Calculated properties

formula; case; theory; remark; result
Pd diffusion along the (10-11)[1-210] symmetric tilt grain boundary in hcp Ru; -; r2SCAN; this method missed its lab check; "activation energy Q for diffusion parallel to [1-210], incl. any defect formation 3.72 eV; activation energy Q for diffusion parallel to [10-1-2], incl. any defect formation 4.33 eV; activation energy difference relative to bulk diffusion, along the easiest direction -1.26 eV; Qgb,min − Q_bulk + E_seg -1.40 eV"
W diffusion along the coincidence interface between Ru (0001) and the Ti-terminated (111) face of TiN; coincidence-site match of 16:13 surface cells, θ = 13.9°, TiN strain 0.3%, 0.3%; PBEsol; "the same calculation in r2SCAN missed its lab check; an idealized interface"; "activation energy Q for diffusion parallel to [2-1-10], incl. any defect formation 4.61 eV; activation energy Q for diffusion parallel to [01-10], incl. any defect formation 4.61 eV; activation energy difference relative to bulk diffusion, along the easiest direction -0.95 eV; Qgb,min − Q_bulk + E_seg -1.06 eV"
GB diffusion of H in the Σ5 (310)[001] symmetric tilt GB of fcc Ir; -; r2SCAN; this method missed its lab check; "activation energy Q for diffusion parallel to [001], incl. any defect formation 0.27 eV; activation energy Q for diffusion parallel to [1-30], incl. any defect formation 0.09 eV; activation energy difference relative to bulk diffusion, along the easiest direction -0.21 eV; Qgb,min − Q_bulk + E_seg -1.03 eV"
N diffusion along the Σ13 (510)[001] STGB in bcc Mo; -; RPBE; the same calculation in r2SCAN missed its lab check; "activation energy Q for diffusion parallel to [001], incl. any defect formation 0.69 eV; activation energy Q for diffusion parallel to [1-50], incl. any defect formation 2.15 eV; activation energy difference relative to bulk diffusion, along the easiest direction 0.01 eV; Qgb,min − Q_bulk + E_seg -1.79 eV"
H diffusion along the Σ17 (410)[001] symmetric tilt grain boundary in fcc Cu; -; r2SCAN; this method missed its lab check; "activation energy Q for diffusion parallel to [001], incl. any defect formation 0.16 eV; activation energy Q for diffusion parallel to [1-40], incl. any defect formation 0.55 eV; activation energy difference relative to bulk diffusion, along the easiest direction -0.20 eV; Qgb,min − Q_bulk + E_seg -0.47 eV"
Mn transport along the Σ11 (113)/[1-10] symmetric tilt grain boundary in face-centred cubic Rh; -; r2SCAN; this method missed its lab check; "activation energy Q for diffusion parallel to [1-10], incl. any defect formation 2.29 eV; activation energy Q for diffusion parallel to [33-2], incl. any defect formation 3.21 eV; activation energy difference relative to bulk diffusion, along the easiest direction -1.32 eV; Qgb,min − Q_bulk + E_seg -1.40 eV"
interfacial diffusion of Mn at the Cu(111)/TaN(0001) coincidence interface with N-terminated WC-type TaN; coincidence-site match of 4:3 surface cells, θ = 30°, TaN strain -0.6%, -0.6%; r2SCAN; "this method missed its lab check; an idealized interface"; "activation energy Q for diffusion parallel to [-101], incl. any defect formation 1.09 eV; activation energy Q for diffusion parallel to [1-21], incl. any defect formation 1.09 eV; activation energy difference relative to bulk diffusion, along the easiest direction -0.79 eV; Qgb,min − Q_bulk + E_seg -1.72 eV"
F diffusion along the Σ19 (116)[1-10] symmetric tilt grain boundary in bcc W; -; PBEsol; the same calculation in r2SCAN missed its lab check; "activation energy Q for diffusion parallel to [1-10], incl. any defect formation 0.83 eV; activation energy Q for diffusion parallel to [33-1], incl. any defect formation 3.21 eV; activation energy difference relative to bulk diffusion, along the easiest direction -0.21 eV; Qgb,min − Q_bulk + E_seg -3.95 eV"
O diffusion along the coincidence interface of Mo(110) with Si-terminated 3C-SiC(111); coincidence-site match of 6:5 surface cells, θ = 19.5°, SiC strain 2.3%, 0.2%; RPBE; "the same calculation in r2SCAN missed its lab check; an idealized interface"; "activation energy Q for diffusion parallel to [-111], incl. any defect formation 1.50 eV; activation energy Q for diffusion parallel to [1-12], incl. any defect formation 1.62 eV"
Y diffusion along the Rh(111)/O-terminated α-quartz SiO2(0001) coincidence interface; coincidence-site match of 13:4 surface cells, θ = 13.9°, SiO2 strain -1.5%, -1.5%; PBEsol; "the same calculation in r2SCAN missed its lab check; an idealized interface"; "activation energy Q for diffusion parallel to [-101], incl. any defect formation 3.74 eV; activation energy Q for diffusion parallel to [1-21], incl. any defect formation 3.74 eV"
interface diffusion of O along the Cu(111)‖3C-SiC(111) coincidence interface (Si-terminated 3C-SiC); coincidence-site match of 13:9 surface cells, θ = 13.9°, SiC strain -1.4%, -1.4%; PBEsol; "the same calculation in r2SCAN missed its lab check; an idealized interface"; "activation energy Q for diffusion parallel to [-101], incl. any defect formation 1.63 eV; activation energy Q for diffusion parallel to [1-21], incl. any defect formation 1.63 eV; activation energy difference relative to bulk diffusion, along the easiest direction 1.06 eV; Qgb,min − Q_bulk + E_seg -1.37 eV"